- Hf$_3$NbAl$_2$ (P$\bar{3}$m1, #164): r2SCAN a-axis lattice constant 4.794 Å, lattice parameter c 5.742 Å, crystal density 9.912 g/cm^3, mean NN distance 2.813 Å